Formula	Case	Functional	Remark	Result
α-cristobalite SiO2(101) with 4.9 single silanols per nm²	etch step (*O)3Si(NH2) + HF(g) → (*O)2SiF(NH2) + *OH (HF breaking the Si-O back bond), 1.63 nm² cell	RPBE//r²SCAN+rVV10	r2SCAN+rVV10 missed its lab check on barriers; a higher saddle may lie on the way	E(TS) − E(adsorbed reactants) 1.59 eV; ΔETS vs. isolated reactants 1.02 eV; reverse activation barrier 0.15 eV
(2×1)-reconstructed Si(100) surface with each dimer atom capped by a single Cl	etch step (*Si)2(*SiCl)SiCl + NH3(g) → (*Si)2(*SiCl)Si(NH2) + HCl(g) (NH3 replacing Cl), 1.18 nm² cell	rev-vdW-DF2//r²SCAN+rVV10	r2SCAN+rVV10 missed its lab check on barriers; a higher saddle may lie on the way; the saddle covers only a later part of the step	activation energy relative to the start of the reaction path 0.64 eV; ΔETS vs. isolated reactants 0.39 eV; ΔE_overall (maximum of later-state minus earlier-state energy, incl. desorption) 0.64 eV